Calculated properties

Within r2SCAN, the (10-1) surface of Sr2Cu2ThS5 in C2/m is found to have an ionization potential of 5.13 eV.
A dilute Cu solute in Ti2TaNbC4 in R-3m was studied in r2SCAN, where its heat of solution of Cu equals 2.86 eV, its heat of solution of Cu at saturation equals 2.86 eV, its change of volume by one atom of Cu equals 8.2 Å³ and its excess of the heat at saturation over that from the element equals 0.00 eV.
NiTiF$_{8}$ in C2/m was studied in r2SCAN+rVV10, where its net moment equals 0.00 μB per atom.
Mn$_{11}$Sb$_{2}$O$_{14}$ in R$\bar{3}$m was studied in r2SCAN+U, where its net moment equals 0.00 μB per atom.
Within r2SCAN+U, palladium cobaltate (CoPdO$_{2}$) in P6$_{3}$/mmc is found to have a net moment of 0.00 μB per atom.
Within PBEsol, Ca4ScGaAl2O10 in P21/c is found to have an energy of formation of -2.99 eV per atom.
Within r2SCAN, LiSr2OsO6 in I4/m is found to have a density of 6.45 g/cm³, an energy above competing phases of -45 meV/atom and a cohesive energy of 5.25 eV/atom.
Within r2SCAN+rVV10, a SnGe$_{8}$(10$\bar{1}$1) slab in P$\bar{3}$ is found to have a work function of 4.39 eV.
Cu2CdSiTe2S2 in C2 was studied in r2SCANh, where its net moment equals 0.00 μB per atom.
Within PBEsol, CoGaAs in R-3m is found to have a volume of 14.7 Å³ per atom.
A (100) slab of mercury thiogallate (HgGa$_{2}$S$_{4}$) in I$\bar{4}$ was studied in r2SCAN+rVV10 (remark: about 0.4 eV less on a face of like energy), where its semilocal ionisation energy equals 7.05 eV and its semilocal electron affinity equals 4.90 eV.
Within r2SCAN, at 300 K with vibrations, Zr$_{15}$WO$_{9}$N$_{16}$ in R3 is found to have a volume at 300 K with vibrations by r2SCAN of 12.84 Å³ per atom.